Calculated properties

the reaction Al(CH3)3* → Al(CH3)2* + CH3* on Al/Ni-terminated NiAl(110) precovered with 3.0 (EtCp) per nm², 1.64 nm² cell by RPBE//rev-vdW-DF2 (remark: it may split as it lands; the saddle has no imaginary mode on a rigid slab; the layer rearranges into a higher form than its reference, and a lower one may exist; the reactant is unbound in this method, so this means little) => activation energy (E_a) relative to the adsorbed reactant state 0.54 eV
inward diffusion of F at the Sc-terminated ScSi(010) surface, axes c < a < b, the most weakly bound atom of an adsorbed layer of 10.3 F atoms/nm² (6 per cell), with the others left on the surface, from its most stable site on the surface to that up to 2.15 Å deep by rev-vdW-DF2 + harmonic transition-state theory (remark: not checked against measurements; rough, as the saddle is mainly a motion of other atoms; the saddle leads to a state with another adatom moved) => log₁₀(k/s⁻¹) at 200 °C -1.2, log₁₀(k/s⁻¹) at 300 °C 1.2, log₁₀(k/s⁻¹) at 400 °C 2.9
SnAu in P63/mmc, NiAs prototype, [0001] tensile loading, all other stresses zero by RPBE (remark: not checked against measurements) => ε_eng at peak tensile stress 6.2 %
Ti(0001) (clean surface), ordered monolayer of the amine C10H6F17N (R-NH2 → RNH2*, R = 1H,1H,2H,2H-perfluorodecyl), coverage 2.25 molecules nm⁻², 1 per surface cell by optB88-vdW on rev-vdW-DF2 geometries (remark: not checked against measurements; r2SCAN+rVV10's magnetism here may be an artefact; noisy by about 0.05 eV) => WF of the uncoated surface 4.58 eV
CdTe (cadmium(II) telluride) in F-43m, Sn_Cd substitutional defect at a 30° Shockley partial with Te core, b = 1/6⟨112⟩, ξ ∥ ⟨110⟩, slip plane (111), lowest-energy core configuration found, one defect every 18.5 Å along the line by HSE06 on r2SCAN geometries (remark: the same calculation in r2SCAN missed its lab check in Si; includes the potential of a charged line, which depends on the cell) => E_b to the dislocation, attraction positive, E_F − E_VBM = 57% of E_g, q = +2 at the core and +1 in the bulk 0.89 eV, defect–dislocation binding energy for q = +2, positive for attraction 1.10 eV, defect–dislocation binding energy for q = +1, positive for attraction 0.70 eV
bare (100) surface of TiN, ordered monolayer of the phosphonic acid C18H39O3P (R-PO(OH)2 → RPO3H* + ½ H2, R = octadecyl), coverage 3.2 molecules nm⁻², 2 per surface cell by optB88-vdW on rev-vdW-DF2 geometries (remark: not checked against measurements; noisy by about 0.05 eV) => WF of the uncoated surface 3.19 eV
anatase TiO2 in I41/amd, Y on Ti's site, charge 0, spin 1/2, about C2v symmetry, nucleus: O with 3 Ti at 1.91 to 2.00 Å, 2.67 Å from the atom with the most spin, mean of 4 alike by r2SCAN on HSE06 geometries (remark: a lower, rearranged state exists; the sign means little, as η is near 1) => ¹⁷O NQCC 1.06 MHz
MoF6 on amorphous HfO2 with fluorine at 6.7 per nm², associative (non-dissociative) adsorption at 0.84 nm⁻² by RPA+rSE@PBEsol//r2SCAN+rVV10 (remark: not checked against measurements; one small patch, and a learned potential made the glass; the surface is metastable, as it has a lower form; a bond of the surface opens) => electronic adsorption energy ΔE_ads, exothermic negative -1.35 eV
diamond-cubic germanium in Fd-3m, complex of an O interstitial and S on a lattice site, Cs-symmetric defect with net charge +2, using measured cell parameters by HSE => average O–Ge bond length (2 bonds of the defect O, 64-site supercell, single k-point) 1.756 angstrom, average S–Ge bond length (2 bonds of the defect S, 64-site supercell, single k-point) 2.419 angstrom
Si(100)-(2×1) surface made up of H–Si–Si–NH2 dimers with all NH2 groups on one side of the row, band of the Si-N stretch of NH2 bonded to Si (4 modes per cell) at the reacting site before the step N-H* + HfCl4 → N-HfCl3* + HCl, 1.2 nm² supercell by r2SCAN+rVV10 => harmonic wave number of the lowest-energy mode in the band 795 cm^-1, harmonic wavenumber of the highest mode in the band 817 cm^-1
reaction Rh(acac)(cod)* + O* → Rh(CH3C(O)CHC(CH2)O)(cod)* + OH* on Rh(100), acac: acetylacetonate, cod: 1,5-cyclooctadiene by harmonic transition-state theory on optB88-vdW//rev-vdW-DF2 (remark: the same calculation in rev-vdW-DF2 missed its lab check on barriers; a bond is so stretched that an adsorbate may be little more than its pieces) => log10(k_rev/s⁻¹) at 300 °C, per site at unit coverages 1.3
wurtzite aluminium nitride, complex of B substituting for Al and B substituting for Al, charge -1, spin 1/2, about C1 symmetry, nucleus: Al with 4 N at 1.89 to 1.94 Å, 2.47 Å from the atom with the most spin by HSE (remark: this charge is never the stable one; the isotropic part lacks core polarization) => smallest-magnitude principal value of the ²⁷Al hyperfine tensor 2.35 MHz, ²⁷Al principal hyperfine constant A_ii (middle in magnitude) -16.6 MHz, largest-magnitude principal component of A(²⁷Al) -16.9 MHz
adsorbate-free Ru (0001) facet, C atom (bonded to 3 H and C; one of 2 alike) of intact adsorbed HNEt2, adsorbate coverage of 0.99 per nm² by r2SCAN+rVV10 => smallest bond length d(C–H) 1.09 angstrom, max. C-H bond distance 1.10 angstrom, bond length d(C-C) 1.51 angstrom, height z (z = 0 at the top heavy atom of the adsorbate-free surface) 3.2 angstrom
In-Ga-Zn oxide (amorphous, 4:1:1 metal atomic ratio), O atom (neighbours Ga at 1.90 Å (which has 5 O), Zn at 2.05 Å (4 O), Zn at 2.06 Å (4 O), In at 2.16 Å (7 O)), defect-free, melt-quenched sample 6, broadened by 1 eV, energy scale aligned to the experimental peak of ZnO by LAK with a full core hole on r2SCAN geometries (remark: such values missed their lab check; a learned potential made the glass) => O K-edge absorption threshold (taken at a cross-section of 0.25 Mb) 532.01 eV, centroid energy of the O K-edge absorption spectrum between 528 and 548 eV 538.63 eV, location of the 1st of 5 maxima in the O K-edge absorption cross-section 533.5 eV, energy of the 2nd of 5 maxima in the oxygen K-edge X-ray absorption spectrum 536.0 eV, photon energy at the 3rd of 5 O K-edge absorption maxima 539.3 eV, X-ray absorption peak energy E_p (O K edge, 4th of 5 peaks) 541.7 eV
galena (lead monosulfide), Br substituting for S by HSE (remark: a further charge may be stable; this method missed its lab check) => highest stable charge q 1 e, minimum stable charge q_min 0.00 e
the aqueous equilibrium [WO(OH)3(H2O)2] + C3H4O4 ⇌ [WO(C3H2O4)(OH)(H2O)2] + 2 H2O, ligand, in any protonation state: malonate by ωB97M-V/C-PCM//B3LYP-D4 with no outer waters (remark: not checked against measurements, and ωB97M-V/SMD's mean absolute error on binding constants is 9.3 log units) => log K_eq at 25 °C 5.6
gallium zinc oxide (amorphous, 1 Ga per 1 Zn), O atom (neighbours Ga at 1.90 Å (which has 4 O), Ga at 1.97 Å (5 O), Zn at 2.01 Å (4 O), Zn at 2.12 Å (5 O)), defect-free cell from quench 2, reconstructed into a lower-energy geometry, 1 eV spectral smearing, energy scale anchored to the experimental peak of ZnO by LAK with a full core hole on r2SCAN geometries (remark: such values missed their lab check; a learned potential made the glass) => O K-edge absorption threshold (taken at a cross-section of 0.25 Mb) 532.78 eV, centroid energy of the O K-edge absorption spectrum between 528 and 548 eV 538.61 eV, location of the 1st of 3 maxima in the O K-edge absorption cross-section 535.0 eV, energy of the 2nd of 3 maxima in the oxygen K-edge X-ray absorption spectrum 537.6 eV, photon energy at the 3rd of 3 O K-edge absorption maxima 544.6 eV
baddeleyite (zirconium(IV) oxide), complex of Si substituting for Zr and C substituting for O, defect charge -2, O site with CN = 4, C1 point symmetry by r²SCAN (remark: the structure may be metastable in r2SCAN) => average distance between the defect Si atom and 3 neighboring O atoms 1.682 angstrom, C-Si bond distance at the defect site 1.817 angstrom, net integrated spin magnetization 0 Bohr magnetons
CH3OH adsorbed on Ir(211) precovered with 9.1 CO per nm², 1.09 nm² cell by rev-vdW-DF2 => d(O_ads–Ir_surf), shortest 2.27 angstrom, length of the longest C-H bond within the adsorbed species 1.10 angstrom, d(C–O) in the adsorbate 1.45 angstrom, d(O–H) in the adsorbate 0.99 angstrom
GaAlAs2 (P-4m2) with S on 1.56% of the As sites (3.4×10²⁰ cm⁻³), ordered alloy, periodic array of neutral dopants, at the undoped r2SCAN lattice, no spin-orbit coupling by TASK on r2SCAN geometries (remark: not checked against measurements; the sampled k-points may miss some valleys) => Fermi level position above the CBM 0.341 eV
gas-phase ligand-exchange reaction TaH2F3 + AlH3 → TaH3F2 + AlH2F by ωB97X-D3(BJ) => length of the reacting Ta–F bond in the first reactant 1.87 angstrom, MBO of the reacting Ta–F bond in reactant 1 1.06, Hirshfeld charge of Ta in the first reactant 0.84 e, r(Al-H) for the reacting bond of reactant 2 1.59 angstrom, Mayer bond order of the second reactant's reacting aluminum–hydrogen bond 0.95, Hirshfeld charge on Al in the second reactant 0.49 e
bare tetragonal SrTiO3(001), SrO-ended, ordered monolayer of the alcohol C10H5F17O (R-OH → RO* + H*, R = 1H,1H,2H,2H-perfluorodecyl, H* on a surface anion), coverage 1.65 molecules nm⁻², 1 per surface cell by rev-vdW-DF2 (remark: this kind of calculation missed its lab check) => monolayer thickness d between the uppermost atoms of the uncoated substrate and of the molecules, neglecting H 8.4 angstrom
1L-MoS2, one impact of a neutral 75 eV Ar atom, normal incidence, aimed 0.1 Å from the highest atom (S), path passing 0.10 Å from S at the top and 1.73 Å from Mo 1.6 Å below the top, slab at 0 K, at peak force on the projectile by r2SCAN+rVV10 on r2SCAN geometries (remark: not checked against measurements; one trajectory, not a mean) => potential energy relative to the slab at rest and the projectile at infinity 34.27 eV
rearranged form of amorphous SiO2 with OH, then modified (added HF: 4.1 per nm²), recoil ejection of SiF2(OH) from the surface, kick along the outward normal to the group SiF2(OH) as a whole, which has 1 Si-O bond to the surface and whose Si lies 2.76 Å below the highest atom, 1.45 nm² cell at 0 K by r2SCAN molecular dynamics (remark: not checked against measurements; may be off, as the trajectory didn't conserve energy well; a weaker kick sends it skimming sideways, and might free it in the end; a learned potential made the glass; the threshold for a recoil of one of its atoms alone could be quite different) => recoil ejection threshold 14.9 eV, minimum recoil energy for ejection over the removal energy at frozen geometry 2.06
a shorted capacitor of polar (Pca21) Hf0.5Zr0.5O2 (111) between Pt(111) electrodes, 6 cation planes thick, ordered alloy, fcc Pt strained to fit the film, abrupt single-domain model, polarization counted from cubic fluorite, with 1 O removed for each outermost cation at its top interface, polarized away from the top interface by r2SCAN+rVV10 (remark: not checked against measurements) => zero-field out-of-plane polarisation of the structure at the film centre, referenced to the cubic fluorite phase 39.7 μC/cm2, D (mid-film) 42.1 μC/cm2, strain normal to the interface at the film's mid-thickness, taking bulk with the same in-plane lattice as zero -0.2 %, bulk ⟨Δz⟩ (mean out-of-plane polar cation–anion offset) 0.17 angstrom
fluorinated bixbyite In2O3(111) at a bridging F coverage of 3.4 nm⁻², Cl atom (bonded to In of the surface) of reacted HCl (split into Cl (on In) and H (on O)), adsorbate coverage of 0.56 per nm² by HSE06 ΔSCF on r2SCAN+rVV10 geometries (remark: not checked against measurements; other products may be lower) => chemical shift ΔE_b of the chlorine 2p3/2 binding energy relative to chlorine bonded to hydrogen in HCl vapour -3.47 eV
AlSb (aluminium antimonide) in F-43m, lattice Al atom given an initial recoil energy, primary knock-on atom with 4 bonds to Sb, given 20.6 eV of kinetic energy along [-1 0.15 0.55], 46° from head-on with a bonded neighbor, aimed 1.2 Å wide of the Sb atom 5.0 Å ahead, one 144-atom simulation at 0 K by r²SCAN (remark: not checked against measurements) => trajectory's peak potential energy above that of the defect-free crystal 17.61 eV
3C-carborundum in F-43m, Au substituting for Si, 3C polytype, charge -2, spin 1/2, about Cs symmetry, nucleus: Au with 4 C at 2.14 to 2.15 Å, part of the defect, 2.14 Å from the atom with the most spin by PBEsol on HSE06 geometries => Voronoi atomic spin population ρ 0.193 electrons
substrate-free Hf0.5Zr0.5O2 film 8 cation layers thick, cut parallel to the (100) plane of the tetragonal P42/nmc crystal, orientation given in the axes of a 3.6 × 3.6 × 5.2 Å cell, Hf planes alternating with Zr planes, 3 HF per surface, in-plane cell area 37 Å² by r2SCAN+rVV10 (remark: not checked against measurements; it may have no barrier to the lower form; sensitive to the arrangement of H; only metastable) => average Bader charge per cation in cation layer 1 from the higher-E_vac surface 2.70 e, average Bader charge per cation in cation layer 2 from the higher-E_vac surface 2.70 e, average Bader charge per cation in cation layer 3 from the higher-E_vac surface 2.68 e, average Bader charge per cation in cation layer 4 from the higher-E_vac surface 2.68 e, average Bader charge per cation in cation layer 5 from the higher-E_vac surface 2.68 e, average Bader charge per cation in cation layer 6 from the higher-E_vac surface 2.67 e
CaF2 in Fm-3m, interstitial Mg, in the lowest form on its migration path by HSE (remark: a rival form or path lies close; not checked against measurements) => lowest principal value of the defect elastic dipole, q = +2, Fermi energy at the valence-band maximum (expansion positive) 9.0 eV, middle eigenvalue of the elastic dipole tensor, charge state +2, E_F at the valence band maximum (positive for lattice expansion) 9.0 eV, highest principal component of the elastic dipole tensor, P_max (charge state +2, Fermi level at the valence band maximum, positive for expansion of the host) 11.4 eV
thermal atomic layer deposition of CoAl on the Al/Co-terminated CoAl(110) surface using sequential CoCl2(tmeda), AlCl3 and H2 pulses, doses: 10 Pa for 2 s then 100 Pa for 10 s then 100 Pa for 10 s, with 5 s purges, tmeda: tetramethylethylenediamine by a mean-field microkinetic model on rev-vdW-DF2 (worse than guessing on published processes) (remark: this model missed its lab check; the model has no sink for the precursor's carbon, so any that stays limits growth; no growth of CoAl; that may be false, as this functional puts deposition too far uphill) => net Al loading per cycle at T = 100 °C 0.00 atoms/nm², net Co loading per cycle at T = 100 °C 0.00 atoms/nm²
amorphous Ga-Zn oxide (Ga:Zn = 5:1), Ga atom (bonded to 4 O; 2.14 Å from the defect) at an O vacancy with one H 2.1 Å away (charge -1; as H on metal; the missing O was bonded to 3 Ga; the metals nearest to the vacant site are Ga at 1.5 Å, Ga at 1.6 Å, Ga at 2.1 Å, Ga at 3.2 Å and Zn at 3.3 Å) by LAK on r2SCAN geometries (remark: such values missed their lab check; a learned potential made the glass; metals trap two of the electrons) => ⁷¹Ga quadrupole coupling C_Q (eQV_zz/h) 27.8 MHz